rev-vdW-DF2 predicts that adsorbed SiBr<sub>4</sub> on Si–Ti-terminated C54-TiSi<sub>2</sub>(131) (lattice constants ordered a < b < c) (remark: a pose with a barely broken bond is lower; some starts fell apart, so it may be short-lived) has a nearest-neighbour Br_ads–Ti_surf distance of 2.63 Å and a length of the longest Br-Si bond within the adsorbed species of 2.42 Å.